Calculated properties

Within r²SCAN, BaRu2SnO6 in P4/mmm is found to have a net magnetic moment μ of 0.43 μB/atom. Ta2MnPd9 in I4/mmm (+2.4% [100] uniaxial strain) was studied in HSE (remark: not the ground state), where its net magnetic moment μ equals 0.43 μB/atom. UAu2 in Cmmm (+1% biaxial strain in the (001) plane) was studied in GGA-PBEsol, where its net magnetic moment μ equals 0.00 μB/atom. LaCoGe in P4/nmm was studied in HSE, where its net magnetic moment μ equals 0.62 μB/atom. A-type gadolinium oxide ((10-10) biaxial strain, ε = +1%) was studied in GGA-PBEsol, where its net magnetic moment μ equals 2.80 μB/atom. Ru3Co2Si5 in R-3m was studied in r²SCAN, where its net magnetic moment μ equals 0.21 μB/atom. Rb2MoWCl12 in R-3m (+4.5% biaxial strain in the (0001) plane) was studied in GGA-PBEsol, where its net magnetic moment μ equals 0.12 μB/atom. Within LDA+U, AgTlVF6 in F-43m is found to have a net magnetic moment μ of 0.11 μB/atom. Within GGA-PBEsol, NaSr2Fe2N3 in C2/c (-4.5% [100] uniaxial strain) is found to have a net magnetic moment μ of 0.00 μB/atom. La2MnO4 in I4/mmm was studied in GGA-PBEsol, where its net magnetic moment μ equals 0.51 μB/atom. Ti4Mn3Ru in Pmmm (-2.4% biaxial strain parallel to (001), zero out-of-plane strain) was studied in r²SCAN (remark: doubtful), where its net magnetic moment μ equals 0.23 μB/atom. Fe5Co6Ga in Cmmm (shear strain of +2.25% between the [001] and [010] directions) was studied in GGA-PBEsol, where its net magnetic moment μ equals 1.93 μB/atom.